rVV10 run on NbMo2Se2Te4 (space group P3m1) finished: DOS near E_F (about ±0.2 eV) = 0.569 states/eV per atom
r²SCAN+SOC run on intermetallic TaAu2 (space group P63/mmc) finished: DOS near E_F (about ±0.2 eV) = 0.610 states/eV per atom
mBEEF run on HfAg5 (space group P4/mmm) finished: DOS near E_F (about ±0.2 eV) = 0.516 states/eV per atom
r²SCAN run on TaNbCS2 (space group C2/m), on the lattice of TaNbCSe2 finished: DOS near E_F (about ±0.2 eV) = 0.285 states/eV per atom
mBEEF run on A15 Nb3Si (space group Pm-3n), +1% biaxial strain in the (001) plane finished: DOS near E_F (about ±0.2 eV) = 1.267 states/eV per atom, strain energy per atom = 3.125 meV atom⁻¹, mean in-plane stress σ_∥ (positive = tensile) = 3.330 GPa
WC run on intermetallic NbAu6Ga (space group P4/mmm) finished: DOS near E_F (about ±0.2 eV) = 0.741 states/eV per atom
HSE06 run on ThSi2-type yttrium disilicide (space group I41/amd), +0.5% biaxial strain parallel to (001) finished: DOS near E_F (about ±0.2 eV) = 0.293 states/eV per atom, strain energy per atom = 0.665 meV atom⁻¹, mean in-plane stress σ_∥ (positive = tensile) = 0.740 GPa
GGA-PBEsol run on MoGeP (space group P4/nmm) finished: DOS near E_F (about ±0.2 eV) = 0.748 states/eV per atom